First-principles data

Calculations on MoO2Br2* → MoO2Br* + Br* on Mo(110) precovered with 3.6 C2H5/nm² (1.12 nm² of surface per periodic cell) with harmonic transition-state theory on RPBE//rev-vdW-DF2 (remark: the layer rearranges into a higher form than its reference, and a lower one may exist; the barrier may be too high, as the path starts above the reactants' lowest state; the saddle has no imaginary mode on a rigid slab; may be too fast, as any rise to the separated fragments isn't counted) yield a log10(k1/s⁻¹), forward step, T = 200 °C of 3.6, a log10(k1/s⁻¹), forward step, T = 300 °C of 5.2 and a log10(k1/s⁻¹), forward step, T = 400 °C of 6.2.
Calculations on Ga-doped wurtzite Al0.75Sc0.25N with Ga on 16.7% of cation sites (film orientation (0001), +1% biaxial strain, single quasi-random Al28Sc12Ga8N48 supercell, mono-domain) with LDA (remark: the same calculation in r2SCAN+rVV10 missed its lab check) yield a piezoelectric modulus d33,f of a laterally clamped film along the surface normal of 11.44 pm/V.
With r²SCAN+rVV10, we obtain for a 5-layer stack of MoS2 in AbA BcB AbA BaB CbC stacking (stacking listed bottom to top, anions in uppercase) a separation of the closest atomic planes of layers 1 and 2 (numbered bottom to top) of 3.099 angstrom, a separation of the closest atomic planes of layers 2 and 3 (numbered bottom to top) of 3.091 angstrom, a separation of the closest atomic planes of layers 3 and 4 (numbered bottom to top) of 3.110 angstrom and a separation of the closest atomic planes of layers 4 and 5 (numbered bottom to top) of 3.099 angstrom.
With RPBE on r²SCAN geometries, we obtain for an excess Cu atom in non-crystalline Ta4N (inserted into the largest voids, then relaxed, average over sites) (remark: not checked against measurements; a learned potential made the glass) a formation energy with μ_Cu = E(bulk Cu) of -0.16 eV.
Calculations on a rearranged form of bare C54-TiSi2(001), after adsorbing 5.1 Cl per nm² (simulation cell with a 1.57 nm² cross-section parallel to the surface) with r²SCAN+rVV10 (remark: a rebuilt layer, which a real surface needn't reach) yield a Bader charge state (average net charge) of newly added Cl attached to 1 Ti of -0.57 e and an average Cl–Ti bond length of added Cl bonded to 1 Ti of 2.231 angstrom.
With r²SCAN+rVV10 on rescaled rev-vdW-DF2 geometries, we obtain for W in place of one Ru atom 2.2 Å below the Ru/Si-terminated CsCl-type RuSi(110) surface (remark: the same calculation in rev-vdW-DF2 missed its lab check on pure metals) a formation energy of substitutional W on the Ru site (referenced to the elemental solids) of 2.37 eV and a seg. energy (ref. like site at depth 4.2 Å, negative favors this site) of 0.35 eV.
With r²SCAN+rVV10, we obtain for magnesium and vanadium co-doped AlN, hexagonal BN-like polymorph with planarity enforced, 16.7% and 8.33% of cation sites respectively (unstressed, disorder represented by a single Al36Mg8V4N48 quasirandom cell) (remark: not checked against measurements) an a lattice parameter of 3.339 angstrom and a lattice parameter c of 4.154 angstrom.
Calculations on gaseous AsH(CF3)⁻ (singlet, anion of: hydrido(trifluoromethyl)arsenic) with ωB97X-D3(BJ) yield a Hirshfeld charge of the arsenic atom of -0.52 e, a Hirshfeld charge of the hydrogen atom of -0.08 e and a Hirshfeld charge of the trifluoromethyl group of -0.39 e.
With LAK on r²SCAN geometries, we obtain for an O atom (bonded to 2 Ga and 1 Zn; 3.06 Å from the defect) at an O vacancy holding one H (charge -1; as H on metal; the missing O was bonded to 3 Ga; nearest metals Ga at 1.5 Å, Ga at 1.7 Å, Ga at 1.9 Å, Ga at 3.3 Å and Ga at 3.5 Å) in Ga-Zn-O in the amorphous phase (Ga:Zn at. ratio 5:1) (remark: such values missed their lab check; a learned potential made the glass; metals trap two of the electrons, and in HSE06 such forms are almost never as stable as charge +1) a NQCC C_Q for ¹⁷O of 4.76 MHz.
With a collision-limit estimate on ωB97M-V//PBE0-D3(BJ), we obtain for the gas-phase reaction ZnH(CF3) → ZnH + CF3 (remark: not checked against measurements) a log₁₀ of the upper-bound high-pressure-limit rate coefficient in s⁻¹ at 200 °C of -16.7, a log₁₀ of the upper-bound high-pressure-limit rate coefficient in s⁻¹ at 300 °C of -10.8 and a log₁₀ of the upper-bound high-pressure-limit rate coefficient in s⁻¹ at 400 °C of -6.6.
With B2GP-PLYP-D3(BJ)//ωB97X-D3(BJ), we obtain for gaseous Ga(PH3) (name: (phosphine)gallium) (remark: not checked against measurements) a vertical ionization energy of 5.44 eV, an AIE of 5.29 eV, a vertical electron affinity (VEA) of 0.12 eV, an EA_adiab of 0.25 eV and an E(neutral) − E(anion) at the anion's equilibrium geometry of 0.31 eV.
With RPBE, we obtain for B2 RhAl in Pm-3m (remark: not checked against measurements) a ρλ at constant λ of 17.1 ×10⁻¹⁶ Ω m².
Calculations on H(i)-O(i) in InGaZnO4 in P2/m (ordered cations, spin moment of 1 μB in the 0 charge state and 0 μB in the -1 charge state) with DD-r²SCAN (remark: one charge is never the lowest (negative U); the carrier changes its orbital on the way; such barriers missed their lab check, and real ones can be far lower) yield an electron capture barrier Eb (classical, CCD, initial charge state q = 0) of 0.03 eV, a Marcus barrier for electron capture in charge state 0 of 0.06 eV and a hole capture barrier from Marcus theory (initial charge state -1) of 0.04 eV.
With transition-state theory on rev-vdW-DF2//r²SCAN+rVV10, we obtain for (cyclopentadienyl)tris(dimethylamido)hafnium adsorbed on a full inhibitor layer of acetic acid (bound by AcOH + OH* → C2H3O2* + H2O; 3.4 per nm²), less one molecule per cell, on OH-terminated amorphous SiO2 (4.1 OH nm⁻²) (1.45 nm² surface unit cell, gas-phase pressure of 10 Pa) (remark: not checked against measurements; one patch of a glass that a learned potential made; the slab has a lower form; with estimated vibrations) a log10 θeq of the intact molecule at 250 °C, neglecting reactions of -8.5.
Measurements on GaAs (F-43m) find a defect level above the valence band of 0.45 eV (for Cu, acceptor, second level (-/=), Ga site). Calculations on Cu(Ga) in zinc blende GaAs (ground-state configuration in each charge state) with DD-r²SCAN yield a double acceptor level (-/2-) above Ev of 0.57 eV, a ∂(ε(-1/-2) − E_VBM)/∂P of 7 meV/GPa and a pressure coefficient of the (-1/-2) transition level relative to the conduction band, as depth below the CBM of 107 meV/GPa.
With HSE06 + one-dimensional multiphonon theory, we obtain for Rh(i) in diamond cubic Si in Fd-3m (net spin moment: 2 μB for charge +1, 1 μB for charge 0) (remark: from an extrapolated curve; such values missed their lab check badly, and real capture can be far faster) a σp (direct multiphonon, 300 K, q = 0) of 1.4e-14 cm², a σp (direct multiphonon, 150 K, q = 0) of 1.1e-14 cm², a σp (direct multiphonon, 450 K, q = 0) of 1.3e-14 cm², a direct multiphonon hole capture coefficient at room temperature for the defect in charge state 0 of 2.1e-07 cm³/s and an apparent activation energy Eσ for hole capture at charge 0, from the cross-section near 300 K of 0.00 eV.